Calculated properties

crystal  case  method  remark  energy of the initial state relative to the neutral site alone and H2 in the gas [eV]  energy of the transition state relative to the neutral site alone and H2 in the gas [eV]  energy of the final state relative to the neutral site alone and H2 in the gas [eV]
vacant O site near the amorphous SiO₂/monolayer MoS₂ interface  8.0 Å into the amorphous SiO2 from interface 1, total charge 0, reaction: Si-Si + H2 → Si-H + H-Si  r²SCAN+rVV10  one path at one site in one model; may include a change elsewhere in the stack; not checked against measurements  0.13  2.24  -0.79
missing O atom near the interface of amorphous HfO₂ with amorphous SiO₂, atomistic model 2  0.6 Å into the amorphous SiO2 from interface 1, total charge 0, reaction: the O vacancy + H2 → 2 H on its cations  RPBE  one path at one site in one model; the bonds that change differ from those named; not checked against measurements  0.71  2.77  0.47